DFT results

SnS₂ in No. 166 (+3% [11̄00] uniaxial strain) was studied in r2SCAN+D3(BJ), where its E_strain equals 7.537 meV atom⁻¹ and its σ (uniaxial, tension positive) equals 3.452 GPa.
Sb₂Se₂Te in No. 166 (pressurized to 6 GPa) was studied in r2SCAN+D3(BJ), where its relative volume change equals -10.70 %.